Computed values

YSnVS5 [C2/m] by r2SCAN+rVV10 (remark: the magnetic order is undecided) => magnetic moment 0.25 μ_B/atom
Ru₂MgTe₅ [#4] by r2SCAN+rVV10 => magnetic moment 0.00 μ_B/atom
GeSiS [#123] by r2SCAN+rVV10 => magnetic moment 0.00 μ_B/atom
Ag₃LaSb₂ [#139] by r2SCAN+rVV10 => magnetic moment 0.00 μ_B/atom
CoMgC [#129] by DFT (r2SCAN) => magnetic moment 0.00 μ_B/atom
NbScO₃ [#61] by DFT (r2SCAN) => magnetic moment 0.00 μ_B/atom
Be₃RuCo₂ [#12] by DFT (r2SCAN) => magnetic moment 0.00 μ_B/atom
YNi4PSe4 [P3] by r2SCAN+rVV10 (remark: the magnetic order is undecided) => magnetic moment 0.11 μ_B/atom
MoSr₃Te₅ [#2] by r2SCAN+rVV10 => magnetic moment 0.00 μ_B/atom
InSiS [#166] by r2SCAN+rVV10 => magnetic moment 0.00 μ_B/atom
Mg₄B₆O₁₃ [#217] by DFT (r2SCAN) => magnetic moment 0.00 μ_B/atom
SnCuOF₇ [#14] by r2SCAN+rVV10 (remark: the magnetic order is undecided) => magnetic moment 0.08 μ_B/atom
Ir2O3 [Ia-3] by DFT (r2SCAN) => magnetic moment 0.00 μ_B/atom
Mn₂DySi₂ [#139] by DFT (r2SCAN) (remark: 4f moments left out) => magnetic moment 0.00 μ_B/atom [observed: saturation moment per atom 1.31 μB (ThCr2Si2 type, powder, 4.2 K, at 20 kOe, Faraday method)]
Al₁₃In₆Sc₂Mn₃O₃₆ [#8] by DFT (r2SCAN) => magnetic moment 0.07 μ_B/atom
Mn₃Te₄ [#215] by DFT (r2SCAN) => magnetic moment 1.86 μ_B/atom